First-principles data

aqueous [Ga(SO3)(H2O)5]⁺, octahedral, singlet, ligand bound by 1 O; ligand, in any protonation state: sulfite
functional: ωB97M-V/SMD//B3LYP-D4 with no outer waters
ligand O–Ga Wiberg bond order: 0.57
min. Ga–O(aqua) Wiberg bond order (WBO): 0.37
largest Ga–water Wiberg bond order: 0.40

aqueous [Ga(HO2)(OH)(H2O)4]⁺, octahedral, singlet, ligand bound by 1 O, protonated at O; ligand, in any protonation state: peroxide
functional: ωB97M-V/SMD//B3LYP-D4 with no outer waters
ligand O–Ga Wiberg bond order: 0.55
WBI(Ga–OH): 0.66
min. Ga–O(aqua) Wiberg bond order (WBO): 0.32
largest Ga–water Wiberg bond order: 0.35